{"formula": "yttrium sesquioxide", "sg": "R3̄c, no. 167", "xc": "r²SCAN", "calculated minimum vertical gap between the valence and conduction bands [eV]": 5.18, "experiment": "Y2O3 (Ia-3): band gap = 5.5 eV"}
{"formula": "WTeI", "sg": "F4̄3m, no. 216", "xc": "HSE06", "calculated minimum vertical gap between the valence and conduction bands [eV]": 1.63}
{"formula": "Pd₂CuRb₂S₄", "sg": "Fmmm, no. 69", "xc": "HSE06", "calculated minimum vertical gap between the valence and conduction bands [eV]": 1.55}
{"formula": "ordered AuIn₀.₅Ga₀.₅Te₂", "sg": "I4̄, no. 82", "xc": "HSE06", "calculated minimum vertical gap between the valence and conduction bands [eV]": 1.61}
{"formula": "GaLaBaO₄", "sg": "P2₁2₁2₁, no. 19", "xc": "HSE06", "calculated minimum vertical gap between the valence and conduction bands [eV]": 5.66}
{"formula": "Lu3Ga2Al3O12", "sg": "Ia-3d", "xc": "r²SCANh", "calculated minimum vertical gap between the valence and conduction bands [eV]": 6.14, "volumetric mass density [g/cm^3]": 7.21, "formation energy ΔE_cp relative to the most competing phases [meV/atom]": 15}
{"formula": "trizirconium tetranitride", "sg": "Fd3̄m, no. 227", "xc": "r²SCANh", "calculated minimum vertical gap between the valence and conduction bands [eV]": 1.77, "volumetric mass density [g/cm^3]": 5.77, "formation energy ΔE_cp relative to the most competing phases [meV/atom]": 44, "experiment": "Zr3N4 (cubic (c-Zr3N4), I-43d): band gap = 1.6 eV; Zr3N4 (phase not stated): density = 5.9 g/cm³"}
{"formula": "CuCeRbSe₃", "sg": "Cmcm, no. 63", "xc": "HSE06", "calculated minimum vertical gap between the valence and conduction bands [eV]": 1.80}
{"formula": "CsTlCu2O2", "sg": "P-4", "xc": "r²SCAN+U", "calculated minimum vertical gap between the valence and conduction bands [eV]": 1.52, "calculated E_g (with SOC) [eV]": 1.38}
{"formula": "Ti₂BaO₃F₄", "sg": "Fmm2, no. 42", "xc": "r²SCANh", "calculated minimum vertical gap between the valence and conduction bands [eV]": 4.79, "calculated E_g (with SOC) [eV]": 4.59, "volumetric mass density [g/cm^3]": 4.01, "formation energy ΔE_cp relative to the most competing phases [meV/atom]": 104}
{"formula": "BiRbSb", "sg": "C2/m, no. 12", "xc": "HSE06", "calculated minimum vertical gap between the valence and conduction bands [eV]": 0.86, "calculated E_g (with SOC) [eV]": 0.30}
{"formula": "CsSiI₃", "sg": "R3m, no. 160", "xc": "HSE06", "calculated minimum vertical gap between the valence and conduction bands [eV]": 0.71, "calculated E_g (with SOC) [eV]": 0.68}